Computed values

In3CuP2Se2 in P-4m2 by HSEsol → calculated minimum vertical band gap 0.780 eV
Ba2CdB2O6 in C2/m, +2% uniaxial strain along [010] by DFT-HSE06 → calculated minimum vertical band gap 5.077 eV
AlIn4PAs4 in Imm2, uniaxial [100] strain of +1% by r2SCAN+D4 → calculated minimum vertical band gap 0.686 eV
AuPS2 in Cm, +2.4% uniaxial strain along [001], other dimensions held by DD-RSH-CAM+SOC → calculated minimum vertical band gap 1.080 eV
CdZn2Se3 in P3m1, at 1.5 GPa by GW (G0W0@r2SCAN) → calculated minimum vertical band gap 2.039 eV
GaYP2 in P-4m2 by HSE06@PBE → calculated minimum vertical band gap 1.332 eV
AlSiP in R3m by DFT-HSE06 → calculated minimum vertical band gap 2.612 eV
GaInPAs in R3m, (0001) biaxial strain, ε∥ = -4.5%, ε⊥ = 0 by DFT-HSE06 → calculated minimum vertical band gap 1.119 eV, E(ε) − E(0) 57.62 meV per atom, average in-plane stress (tensile positive) -9.281 GPa